[GGA-PBE] NbC [F-43m], neutral H interstitial, 32-atom cell, C-rich: formation energy = 0.0 eV
[vdW-DF-C09] ScGe2SbSe5 [P3m1], sheet, 1 layer (remark: doubtful: it includes the strain energy of another functional's geometry): formation energy = -0.7 eV/atom
[PET-MAD-S 1.6 (machine-learned potential)] YInAl2N4 [R3m]: volume = 11 Å³/atom
[MACE-MPA-0+D3(BJ) (machine-learned potential)] Ti2N2O(010) [Cmc21, no. 36], 12.0 Å thick film: surface energy = 1.5 J/m2
[r²SCAN] NiPt7 [Fmmm, no. 69], pair in the close arrangement: shortest distance between the two Ni atoms = 2.747 Å
[HSEsol] CuYOS(11-20) [R3m, no. 160], 7.6 Å thick film: electron affinity = 2.1 eV
[LDA] ordered TaS0.5Se1.5 [Pm, no. 6], 2D sheet, 1 layer thick (remark: doubtful): work function = 5.8 eV
[r²SCAN] CuPt-ordered InGaP2 [R3m], (11-20) surface, 4.0 Å film: surface energy = 0.6 J/m2
[r²SCAN] ThPt3 [P63/mmc, no. 194]: volume = 19 Å³/atom
[GGA-PBE] Ba2AgSb [Fm-3m]: lattice constant a = 8.350 Å, density = 5.754 g/cm³, mean distance to the nearest neighbour = 3.616 Å, shortest distance between two atoms = 3.616 Å
[MACE-MPA-0+D3(BJ) (machine-learned potential)] rock-salt strontium telluride(110) [Fm-3m, no. 225], 11.9 Å thick film: surface energy = 0.8 J/m2
[GGA-PBEsol] NiSi2 [Fm-3m], neutral Si-on-Ni antisite, 24-atom cell: mean outward shift of the defect site's first shell of neighbours = 0.078 Å, largest shift of a host atom = 0.078 Å
[GGA-PBEsol] AuIn4 [C2/m]: lattice constant a = 6.152 Å, lattice constant b = 3.552 Å, lattice constant c = 11.07 Å, density = 9.153 g/cm³, mean distance to the nearest neighbour = 2.922 Å, β of the conventional cell = 100.1 °
[GGA-PBE] ordered AlP0.5As0.5(11-20) [R3m, no. 160], 17.9 Å thick film: surface energy = 0.8 J/m2
[GGA-PBEsol] CdAlGaS4 [C2]: hole mass (harmonic mean over directions) = 0.483 m_e, energy of mixing from CdGa2S4 and CdAl2S4 in the I-4 structure = 0.574 meV/atom
[GGA-PBE] silica [Ima2, no. 46], neutral missing O atom (V_O) (site 3 of 3), supercell size: 48 atoms, chemical potential limit: O-rich (remark: doubtful: it includes the strain energy of another functional's geometry): formation energy = 4.7 eV
[GGA-PBEsol] beta-Si3N4 [P63/m], (0001) surface, 7.3 Å film: mean distance to the nearest neighbour = 1.687 Å, distance between the film's outermost nuclei = 6.421 Å, shortest distance between two atoms = 1.614 Å
[r²SCAN] InC(0001) [P63/mmc, no. 194], 10.0 Å thick film: work function = 4.3 eV
[rev-vdW-DF2] epsilon-molybdenum trioxide, O-site N (N_O) (2-fold site), N doping level: 8.33%: lattice constant a = 3.945 Å, lattice constant b = 3.716 Å, lattice constant c = 7.235 Å, mean distance from the doped site to its nearest neighbour = 1.808 Å, change in volume per atom = 0.989 %
[GGA-PBEsol] ordered Ge0.25Si0.75 [Amm2, no. 38], at a (11-20) biaxial strain of +0.75%: lattice constant a = 12.88 Å, lattice constant b = 3.858 Å, lattice constant c = 6.756 Å
[PBE0@PBE] phenacite-type germanium nitride(0001), 7.8 Å thick film: electron affinity = 4.7 eV
[GGA-PBE] Zn3SeTe2(11-20) [P3m1, no. 156], 4.3 Å thick film: surface energy = 0.2 J/m2
[GGA-PBE] LaAlRu [Imma, no. 74], +2.25% biaxial strain in the (001) plane, indexed on the ordered cell: density of states within about 0.4 eV of the Fermi level = 0.699 states/eV per atom
[PW91] TiSnS2TeSe, 2D sheet: density of states within about 0.4 eV of the Fermi level = 0.328 states/eV per atom
[GGA-PBE] ordered In0.5Ga0.5P0.25As0.75 [C2, no. 5]: volume = 26 Å³/atom
[WC] HfVO4(100) [P-421m, no. 113], 9.3 Å thick film (remark: doubtful: it includes the strain energy of another functional's geometry): surface energy = 1.0 J/m2
[HSEsol] WZ aluminum arsenide: theoretical widest gap near the Fermi level = 2.445 eV, theoretical gap between filled and empty levels = 2.445 eV; vs experiment: AlAs (F-43m): band gap = 2.16 eV (approximate)
[GGA-PBE] Ni3Sn2Sb2(001) [C2/m, no. 12], 5.2 Å thick film: work function = 4.5 eV
[r²SCAN] Ba10InAl10Bi [Pmm2, no. 25], Ba-site Y (Y_Ba) (next to 6 Al, 7 Ba, 2 Bi and 1 In), Y doping level: 10%: lattice constant a = 6.062 Å, lattice constant b = 11.23 Å, lattice constant c = 10.42 Å, mean distance from the doped site to its 16 nearest neighbours = 3.947 Å, change in volume per atom = -1.854 %
[GGA-PBEsol] wurtzite boron phosphide(11-20), 4.8 Å thick film: ionization energy = 5.8 eV
[PBE+D3(BJ)] CoSO [P3m1, no. 156]: density of states within about 0.2 eV of the Fermi level = 0.977 states/eV per atom, mean Fermi velocity = 1.947 10⁵ m/s, spin polarisation near the Fermi level = -17.26 %, largest spin moment on one atom = 0.154 μB
[GGA-PBE] BaSbCl [Cc, no. 9]: lattice constant a = 9.811 Å, lattice constant b = 5.295 Å, lattice constant c = 10.04 Å, density = 4.282 g/cm³, mean distance to the nearest neighbour = 2.992 Å, β of the conventional cell = 118.8 °